DFT results

* Ca2(Se2O5)(SeO3) (space group P-1): r2SCAN meta-GGA average volume per atom 15 Å3/atom
* Ca3AsN (space group Pnma): r2SCAN+rVV10 bulk modulus B 67 GPa